When Co on 1L 1T-PtS2 (one adsorbed atom) is calculated with transition-state theory on rev-vdW-DF2 with r2SCAN+rVV10's prefactor (remark: the same calculation in r2SCAN+rVV10 missed its lab check on barriers), the single-path hopping rate in the most favorable direction at 25 °C is 3.6e+08 s⁻¹, the single-path hopping rate in the most favorable direction at 100 °C is 2.4e+09 s⁻¹, the single-path hopping rate in the most favorable direction at 250 °C is 2.1e+10 s⁻¹ and the single-path hopping rate in the most favorable direction at 400 °C is 7.1e+10 s⁻¹. When Rh at the B position in cubic BAs is calculated with r2SCAN with HSE06 band edges + a polaron self-interaction correction (remark: less sure for a partly filled d or f shell; may be too deep), the (1+/0) defect level above the top of the valence band is 0.76 eV and the (1+/0) defect level below the bottom of the conduction band is 1.07 eV. When near-interfacial interstitial C in a stack of nitrided SiO2 on the polar faces of 4H-SiC (0.6 Å into the amorphous SiO2 from interface 2, the C face, (000-1), of 4H-SiC against nitrided SiO2, bonded to 1 C + 3 Si at charge +2, bonded to 1 C + 2 Si at charge -4, Fermi level at the VBM of 4H-SiC, against graphite) is calculated with hybrid DFT (HSE06) (remark: one site in one model; its depth differs with its charge; not checked against measurements), the E_form(q = +2) is 1.61 eV and the E_form(q = +1) is 2.09 eV. We ran r2SCAN-D4//ωB97X-D3(BJ) on the gas-phase dissociation NiH(iPr-amd) → Ni(iPr-amd) + H (iPr-amd: N,N'-diisopropylacetamidinato) (remark: not checked against measurements) and found that its bond cleavage energy at 0 K is 2.82 eV. We ran optB88-vdW//rev-vdW-DF2 on HCOOH on Mo(110) in the presence of preadsorbed EtCp (2.3 ligands/nm²) (periodic surface cell of 1.75 square nanometres) (remark: the same calculation in rev-vdW-DF2 missed its lab check on clean surfaces; the clean surface's cell may differ in width) and found that its adsorption energy penalty vs. the clean surface (positive = weaker binding) is 0.16 eV. We ran PBE0-D3(BJ)/SMD//B3LYP-D4 on the aqueous oxidation of the Si-Si bond of SiF3-SiH2SiH3 (a cluster model of silicon) by H2O2 (3 further explicit waters, etchant at 1 mol/L, multistep oxidation) (remark: this method missed its lab check) and found that its effective activation Gibbs energy at 25 °C (maximum rise above the lowest preceding minimum, reactants included) is 45.1 kJ mol⁻¹ and its common logarithm of the transition-state theory (TST) rate per bond per second in 1 molar etchant at 25 °C is 4.9. We ran transition-state theory on r2SCAN+rVV10 on the reaction Ge-Ge + H2O → Ge-OH + H-Ge of one molecule with one Ge-Ge bond in amorphous GeSe (at one 2.65 Å bond picked for a low transition state, with the attacked Ge bonded to 2 Se and 2 Ge, and the leaving Ge to 2 Se and 2 Ge at angles of 99°, 108° and 140° to the bond) (remark: not checked against measurements; a learned potential made the glass; may be several orders of magnitude too high; the highest of 2 saddles; no tunnelling or back reaction) and found that its log₁₀ k (k in s⁻¹, from the reactant complex, 25 °C) is -1.1 and its log10 of the reaction rate per bond in s⁻¹ at 25 °C, in equilibrium with the gas at 1 bar is -10.0. When gaseous ZnEt(CF3) (name: ethyl(trifluoromethyl)zinc) is calculated with binary-encounter-Bethe (BEB) theory on G0W0 levels//ωB97X-D3(BJ) (remark: this method missed its lab check), the peak total electron-impact ionisation cross-section is 13.8 Å². When Hf at the Σ7 (21-30)[0001] symmetric tilt grain boundary in hcp Ru (one solute atom per 0.61 nm²) is calculated with DFT (r2SCAN) (remark: only its sign was checked against measurements; the host has moments that may be an artifact), the Rice-Wang ΔW_sep per solute, most favorable free-surface site on either side of the fracture (< 0 embrittling) is 0.34 eV and the change in ideal work of separation per area, solute in its most stable free-surface site on either side is 0.09 J/m². We ran binary-encounter-Bethe (BEB) theory on G0W0 levels//ωB97X-D3(BJ) on gaseous SCl2 (name: sulfur dichloride) (remark: not checked against measurements) and found that its σ_ion (total, electron impact, 70 eV) is 10.4 Å², its σ_ion (total, electron impact, 100 eV) is 9.89 Å², its σ_ion (total, electron impact, 200 eV) is 7.54 Å², its σ_ion (total, electron impact, 500 eV) is 4.27 Å² and its σ_ion (total, electron impact, 1000 eV) is 2.54 Å². When the Ti–O bond-breaking reaction between HF2⁻ and TiF3-OSi(OH)3 (titanium silicate in the cluster approximation) under aqueous conditions (explicit solvation by 3 further H2O, 1 mol dm⁻³ etchant, mechanism in which the metal first coordinates the new ligand) is calculated with LC-ωPBE-D3(BJ)/SMD//B3LYP-D4 (remark: this method missed its lab check; in ωB97M-V/SMD it lies below a neighboring minimum, so is no barrier from that side; includes the metal's uptake of water; the metal may hold too few waters; forms with a further bridge, which can be much lower, were left out), the G(TS3, H transfer) − G(isolated reactants) at 25 °C is -74.5 kJ mol⁻¹. We ran r2SCAN+rVV10 on RuCp2 adsorbed on bare Ag(111) (non-dissociative adsorption, θ = 0.87 nm⁻²) and found that its shortest nonbonded distance from C of the adsorbed species to Ag of the substrate surface is 2.96 Å. When an O atom (bonded to 3 In and 1 Ga; 3.02 Å from the defect) at an O vacancy holding two H (charge +2; as one H on metal and a hydroxyl; the missing O was bonded to 2 Ga and 1 Zn; nearest metals Ga at 1.8 Å, Zn at 1.9 Å, Ga at 2.8 Å, Ga at 3.2 Å and In at 3.5 Å) in amorphous In-Ga-Zn oxide (In:Ga:Zn = 10:1:1) is calculated with DFT (r2SCAN) (remark: such values missed their lab check; a learned potential made the glass), the NQCC C_Q for ¹⁷O is -2.34 MHz and the quadrupolar asymmetry parameter η_Q is 0.58. We ran RPBE on Ru on Cu(100)-supported pseudomorphic bilayer Zn (one adatom) (remark: not checked against measurements; the search for paths was incomplete; a lower site may have been missed; the adatom is metastable, as it's lower once it enters or rearranges the surface; it may sink or react before it hops; the adatom is partly embedded, or the surface buckles under it; probably depends on the cell's size; the added element's arrangement is assumed) and found that its E_d (hopping, easiest direction) is 0.505 eV. We ran PBE0-D3(BJ)//ωB97X-D3(BJ) on the gas-phase dissociation SeCl(OtBu) → Se(OtBu) + Cl (remark: not checked against measurements) and found that its bond cleavage energy at 0 K is 2.67 eV. We ran PBEsol on HSE06 geometries on the Be–vacancy complex (Be_B–V_N) in h-BN [P63/mmc, no. 194] (at the measured lattice, charge +1, spin 1/2, about Cs symmetry, nucleus: Be with 3 N at 1.56 to 1.92 Å, part of the defect, 3.0 Å from the atom with the most spin) (remark: this charge is never the stable one; the sign means little, as η is near 1) and found that its quadrupole interaction constant eQV_zz/h for ⁹Be is -2.24 MHz. We ran r2SCAN with semicore states on an O atom (bonded to 2 In and 2 Ga at 1.98 to 2.54 Å) in amorphous InGaO_x (In/Ga = 1/1) (quenched sample no. 5, free of defects) (remark: such values missed their lab check; a learned potential made the glass) and found that its NQCC C_Q for ¹⁷O is 2.60 MHz. We ran r2SCAN on r2SCAN+rVV10 geometries on a Zr atom (in C8H25N4Zr; bonded to 4 N, and to O of the surface) of reacted Zr(NMe2)4 (turned into C8H25N4Zr (with H from the slab, on O)) on Si0.5Ge0.5(100), with OH on each dimer's Si and H on its Ge, on alternate sides of the row (coverage 0.82 per nm²) (remark: one random arrangement of the alloy; other products may be lower) and found that its net Bader charge of the zirconium atom in the ground state is 2.44 e. When an O atom (bonded to 2 Ga and 2 Zn; 2.76 Å from the defect) at interstitial H (charge -1; as H on metal; nearest metals Ga at 1.5 Å, Zn at 2.4 Å, Ga at 2.5 Å, Ga at 2.9 Å and Ga at 3.3 Å) in amorphous GaZnO_x (Ga/Zn = 2/1) is calculated with DFT (r2SCAN) (remark: not checked against measurements; a learned potential made the glass; usually not the lowest form at this charge; without the cell's charged background, about 0.2 eV higher per unit of positive charge; with the core hole its sign may differ), the initial-state O 1s core-level binding energy shift relative to the O average in the defect-free film is 0.49 eV and the change in the atom's initial-state O 1s binding energy on introducing the defect is 0.37 eV. When gaseous CH2CHNCCH2 (10 Pa in 100 Pa of N2) is calculated with unimolecular rate theory on PBE0-D3(BJ) (remark: the same calculation in ωB97M-V missed its lab check on main-group rates; faster routes may be missing), the log10 of an upper bound on the total one-step unimolecular decomposition rate in s⁻¹ at 100 °C is -21.4, the log10 of an upper bound on the total one-step unimolecular decomposition rate in s⁻¹ at 200 °C is -13.0, the log10 of an upper bound on the total one-step unimolecular decomposition rate in s⁻¹ at 300 °C is -7.7, the log10 of an upper bound on the total one-step unimolecular decomposition rate in s⁻¹ at 400 °C is -4.2 and the conservative (lower-bound) decomposition temperature, total one-step unimolecular rate of 0.01 s⁻¹ is 485 °C. When an O atom (bonded to 1 Ga and 2 Zn at 1.83 to 1.97 Å) in amorphous indium gallium zinc oxide with an atomic ratio of In:Ga:Zn = 1:4:1 (quenched sample no. 8, free of defects) is calculated with r2SCAN with semicore states (remark: such values missed their lab check; a learned potential made the glass; the sign means little, as η is near 1), the NQCC C_Q for ¹⁷O is 5.09 MHz. We ran r2SCAN+rVV10 on the band of the antisymmetric Hf-O stretch of O bonded to three Hf and Ru (mixed with the Hf-O stretch of O bonded to two Hf and Ru; the lower in wavenumber of 2 such; 2 modes per cell) at the reacting site after the step O-H* + RuCp2 → O-Ru(C5H5)* + CpH on hydroxylated m-HfO2(-111) with 2.3 terminal and 2.3 bridging OH groups per nm² (slab model with a cell area of 1.3 nm²) (remark: the product may have lower forms) and found that its average length of the stretching bonds is 2.197 Å, its longitudinal Cartesian force constant between the bonded atoms is 2.3 eV/Å² and its weight of the assigned motion in the band is 30 %. When B at a vacancy trap site in Ni [Fm-3m, no. 225] (spin-polarized, FM order) is calculated with RPBE (remark: not checked against measurements), the log10 of the vacancy-to-host-atom ratio at which half of the boron is trapped at 100 °C is -11.9, the log10 of the vacancy-to-host-atom ratio at which half of the boron is trapped at 400 °C is -7.4 and the log10 of the vacancy-to-host-atom ratio at which half of the boron is trapped at 800 °C is -5.4. We ran r2SCAN on HSE06 geometries on the Be–F complex (Be_Si–F_C) in 4H-SiC (4H polytype, charge 0, spin 1/2, on the hexagonal site of Si and the quasi-cubic site of C, about C1 symmetry, nucleus: Si with 3 C at 1.83 to 1.85 Å and 1 F at 1.85 Å, 3.45 Å from the atom with the most spin) (remark: this charge is never the stable one; the isotropic part lacks core polarization) and found that its isotropic hyperfine constant a(²⁹Si) is -14.1 MHz and its ²⁹Si anisotropic HFCC A_aniso (A∥ = A_iso + 2A_aniso) is -5.32 MHz. When an O atom (bonded to 3 Ga; 3.04 Å from the defect) at an O vacancy (charge 0; the missing O was bonded to 3 Ga; nearest metals Ga at 1.4 Å, Ga at 1.6 Å, Ga at 2.6 Å, Ga at 3.3 Å and Ga at 3.3 Å) in amorphous GaZnO_x (Ga/Zn = 5/1) is calculated with LAK on r2SCAN geometries (remark: such values missed their lab check; a learned potential made the glass; includes a lasting rearrangement of the glass), the NQCC C_Q for ¹⁷O is 5.51 MHz. We ran r2SCAN+rVV10 on the reaction Zn-O + H2S → Zn-SH + H-O of one molecule with one Zn-O bond in InGaZnO4 (amorphous) (at one 2 Å bond picked for a low transition state, with the attacked Zn bonded to 4 O, and the leaving O to 1 Ga, 2 Zn and 1 In at angles of 111°, 120° and 122° to the bond, in the product) (remark: a learned potential made the glass; other bonds change too; the molecule falls apart with next to no barrier) and found that its distance of the departing oxygen atom from the attacked zinc atom is 3.26 Å, its Zn(attacked)–S(molecule) distance is 2.50 Å, its distance between the attacking molecule's sulfur and the transferring hydrogen is 2.72 Å and its separation between the departing oxygen and the hydrogen being transferred is 1.01 Å. We ran RPBE on the titanium aluminum carbide Ti2AlC [P63/mmc, no. 194] (MAX phase, shear on the (0001) plane in the [2-1-10] direction, all other stress components relaxed) and found that its true shear stress at a shear strain of 1.4% is 1.48 GPa, its true shear stress at a shear strain of 3.5% is 3.61 GPa, its true shear stress at a shear strain of 7% is 6.74 GPa, its true shear stress at a shear strain of 10.5% is 8.95 GPa, its true shear stress at a shear strain of 12.2% is 9.60 GPa and its true shear stress at a shear strain of 14% is 9.87 GPa. We ran hybrid DFT (HSE06) on interstitial-type O defect near the boundary of non-crystalline Al2O3 on non-crystalline InGaZnO4 (depth 0.5 Å in amorphous InGaZnO4 measured from interface 2, bonds to 1 O and 1 Zn in the +2 charge state and to 1 Al, 2 In and 1 Zn in the -2 state) (remark: one site in one model; a metastable level; this method missed its lab check) and found that its E_t − E_v (+1/0), a-InGaZnO4 is 1.61 eV, its depth of the (+1/0) defect level below the conduction band edge of amorphous InGaZnO4 is 1.01 eV, its E_t − E_v (+1/0), a-Al2O3 is 1.48 eV and its depth of the (+1/0) defect level below the conduction band edge of amorphous Al2O3 is 3.95 eV. When the Al–vacancy complex (Al_Ge–V_O) in alpha-quartz GeO2 (in the q = +1 charge state) is calculated with DFT (r2SCAN) (remark: such values missed their lab check), the initial-state O 1s core-level binding energy shift relative to the pristine crystal for an atom 2.2 Å from the defect center is 1.12 eV, the initial-state O 1s core-level binding energy shift relative to the pristine crystal for an atom 2.6 Å from the defect center is -0.71 eV, the initial-state Ge 2p core-level binding energy shift relative to the pristine crystal for an atom 2.7 Å from the defect center is 1.49 eV, the initial-state O 1s core-level binding energy shift relative to the pristine crystal for an atom 2.8 Å from the defect center is -0.69 eV, the initial-state O 1s core-level binding energy shift relative to the pristine crystal for an atom 3.1 Å from the defect center is 0.88 eV and the initial-state ΔE_B(O 1s), defective minus perfect crystal, for a single atom 3.2 Å from the defect centre (lower signed value of 2 site types there) is -0.68 eV. When interstitial H near the interfaces of the Si(001)/SiO2/Hf0.5Zr0.5O2 stack (0.7 Å into the amorphous SiO2 from interface 2, the first interface of SiO2 with Hf0.5Zr0.5O2, bonded to 1 O at charge +1, bonded to 1 Hf + 1 Zr at charge -1) is calculated with hybrid DFT (HSE06) (remark: one site in one model; one charge is only metastable; the H stays a proton, with its electrons on the stack's own atoms; its depth differs with its charge; this method missed its lab check), the Fermi energy relative to the Si VBM at which charge states 0 and -1 are equally stable is -0.51 eV, the E_c − E(0/-1), Si is 1.64 eV, the E_t − E_v (0/-1), a-SiO2 is 3.01 eV, the depth of the (0/-1) defect level below the conduction band edge of amorphous SiO2 is 4.46 eV, the E_t − E_v (0/-1), a-Hf0.5Zr0.5O2 is 2.59 eV and the depth of the (0/-1) defect level below the conduction band edge of amorphous Hf0.5Zr0.5O2 is 2.72 eV. When an O atom (bonded to 1 In, 1 Ga and 1 Zn; 2.81 Å from the defect) at interstitial H (charge +1; as a hydroxyl; nearest metals In at 2.7 Å, In at 2.8 Å, Zn at 2.8 Å, Zn at 2.8 Å and Ga at 3.1 Å) in amorphous indium gallium zinc oxide with an atomic ratio of In:Ga:Zn = 2:1:3 is calculated with DFT (r2SCAN) (remark: such values missed their lab check; a learned potential made the glass; includes a lasting rearrangement of the glass), the NQCC C_Q for ¹⁷O is 5.43 MHz and the quadrupolar asymmetry parameter η_Q is 0.19. When the reaction Al(N(CH3)2)I2* → Al(N(CH3)2)I* + I* on Al/Cu-terminated θ-CuAl2(101) is calculated with RPBE//rev-vdW-DF2, the forward barrier E_a,fwd, referenced to the adsorbed reactant is 0.09 eV and the energy of the activated complex relative to the reactant in the gas phase is -0.86 eV.